{"compound": "TlMgSbO4·6H2O", "space_group": "#31", "method": "an optimally tuned hybrid (PBE-based, with a spin-orbit correction)", "calculated band gap indirectness (E_dir − Eg) from the optimally tuned hybrid [eV]": 0.00}
{"compound": "stannite CuZn2GaSe4", "space_group": "I-42m", "method": "an optimally tuned hybrid (PBE-based, with a spin-orbit correction)", "calculated band gap indirectness (E_dir − Eg) from the optimally tuned hybrid [eV]": 0.00}
{"compound": "AlGeO3", "space_group": "P-31m", "method": "an optimally tuned hybrid (PBE-based, with a spin-orbit correction)", "calculated band gap indirectness (E_dir − Eg) from the optimally tuned hybrid [eV]": 0.00}
{"compound": "Mg2Ge3O8", "space_group": "#12", "method": "an optimally tuned hybrid (PBE-based, with a spin-orbit correction)", "calculated band gap indirectness (E_dir − Eg) from the optimally tuned hybrid [eV]": 0.27}
{"compound": "ordered HgSn0.5Si0.5P2", "space_group": "#82", "method": "an optimally tuned hybrid (PBE-based, with a spin-orbit correction)", "calculated band gap indirectness (E_dir − Eg) from the optimally tuned hybrid [eV]": 0.00}
{"compound": "PbLi2SiS4", "space_group": "#121", "method": "an optimally tuned hybrid (PBE-based, with a spin-orbit correction)", "calculated band gap indirectness (E_dir − Eg) from the optimally tuned hybrid [eV]": 0.07}
{"compound": "chalcopyrite CuInS2", "space_group": "I-42d", "method": "an optimally tuned hybrid (PBE-based, with a spin-orbit correction)", "calculated band gap indirectness (E_dir − Eg) from the optimally tuned hybrid [eV]": 0.00}
{"compound": "SrCsP", "space_group": "#129", "method": "an optimally tuned hybrid (PBE-based, with a spin-orbit correction)", "calculated band gap indirectness (E_dir − Eg) from the optimally tuned hybrid [eV]": 0.17}